Task: estimate the r2SCAN result for V4Si [Cmmm, No. 65].
Answer: net magnetization 0.00 μB/atom

Task: estimate the r2SCAN result for Hf4Nb2Mn7 [R-3m, No. 166].
Answer: net magnetization 0.21 μB/atom

Q: What does r²SCAN+U give for HfTi3O5 [C2/m, No. 12]?
A: The net magnetization is 0.00 μB/atom.

Q: What does r2SCAN give for NbMn3Os2 [C2/m]?
A: The net magnetization is 0.00 μB/atom.

Q: What does HSE06 give for AgCo(SeO3)2 [P21/c]?
A: The net magnetization is 0.40 μB/atom.

Task: estimate the r2SCAN result for Ni2Pd4CuAu [P4/mmm, No. 123].
Answer: net magnetization 0.33 μB/atom

Q: What does r2SCAN give for YMo4Fe8 [I4/mmm, No. 139]?
A: The net magnetization is 1.38 μB/atom.

Q: What does r2SCAN give for Nb5N4 [R-3m, No. 166]?
A: The net magnetization is 0.00 μB/atom.

Task: estimate the r²SCAN+rVV10 result for FeIrAl [C2/m, No. 12].
Answer: net magnetization 0.99 μB/atom

Task: estimate the r2SCAN result for TiTa3C [Pm].
Answer: net magnetization 0.00 μB/atom

Task: estimate the r²SCAN+rVV10 result for LuMgTiH7 [P-3, No. 147] (remark: the magnetic order is undecided).
Answer: net magnetization 0.05 μB/atom

Q: What does HSE06+D3 give for Ag3CuTeSe [I2_13, No. 199]?
A: The net magnetization is 0.00 μB/atom.

Q: What does r2SCAN give for La3Ag3Al2 [Cm, No. 8]?
A: The net magnetization is 0.00 μB/atom.

Task: estimate the r2SCAN result for PrCoIn2 [Cmmm, No. 65] (remark: 4f moments left out).
Answer: net magnetization 0.00 μB/atom

Task: estimate the r²SCAN+rVV10 result for Fe3Ge [I4/mmm].
Answer: net magnetization 1.89 μB/atom
When Fe3Ge (Ni3Sn type, P63/mmc) is measured, the saturation moment per atom is 1.43 μB.

Q: What does r2SCAN give for CaMg5Bi3 [P-3m1, No. 164]?
A: The net magnetization is 0.00 μB/atom.

Task: estimate the r²SCAN+U result for Na14Cu2Os7Ta9O48 [R-3, No. 148].
Answer: net magnetization 0.04 μB/atom

Q: What does r2SCAN give for CrRu7Si8 [R3, No. 146]?
A: The net magnetization is 0.00 μB/atom.

Q: What does r2SCAN give for SrGePN3 [P2_1, No. 4]?
A: The net magnetization is 0.00 μB/atom.

Task: estimate the r2SCAN result for ZrNbWN5 [C2/m, No. 12].
Answer: net magnetization 0.00 μB/atom

Task: estimate the r2SCAN result for MgRu [P1, No. 1] (remark: the magnetic order is undecided).
Answer: net magnetization 0.00 μB/atom

Task: estimate the r²SCAN+U result for BaBiMnFeO5 [P4/nmm, No. 129].
Answer: net magnetization 0.00 μB/atom

Q: What does r2SCAN give for HfZr3C2 [R3m, No. 160]?
A: The net magnetization is 0.00 μB/atom.

Task: estimate the r²SCAN+rVV10 result for CuSc2TeO6 [Pnma, No. 62].
Answer: net magnetization 0.00 μB/atom